At the PBE0 level, cubic Laves phase yttrium dialuminide shows a bulk modulus of 86 GPa. In experiments on it, the bulk modulus is 80 GPa.